Calculated properties

crystal  space group  theory  electron effective mass [electron masses]
YSc<sub>4</sub>In<sub>2</sub>N<sub>7</sub>  Cm, monoclinic  rSCAN  0.40